Computed values

r²SCAN+rVV10 gives the (110) surface of AcBiO2Te [Cmcm] a γ_surf of 0.74 J/m2.